compound & method & ε$_{s}$ \\
\hline
double perovskite Ca$_{2}$ScNbO$_{6}$ & r2SCAN meta-GGA & 36 \\